* KBrCl3 in P1, no. 1: r2SCAN+rVV10 formation energy from the elements -1.02 eV atom⁻¹
* Sr2Pt2Zn3 in C2/m, no. 12: r2SCAN formation energy from the elements -0.68 eV atom⁻¹
* RbK3(O2)3 in R-3c: r2SCAN formation energy from the elements -1.00 eV atom⁻¹
* C22H18Cu4I4N4S2 in P-1, no. 2: r2SCAN+rVV10 formation energy from the elements -0.02 eV atom⁻¹
* KAgCl4 in C2/c, no. 15: r2SCAN+rVV10 formation energy from the elements -1.11 eV atom⁻¹
* Fr2RbFeF6 in Fm-3m, no. 225: r2SCAN+U formation energy from the elements -2.92 eV atom⁻¹
* Ti2As in I4/mmm, no. 139: r2SCAN formation energy from the elements -0.93 eV atom⁻¹
* Ti2NbFe in P4/mmm, no. 123: r2SCAN formation energy from the elements -0.07 eV atom⁻¹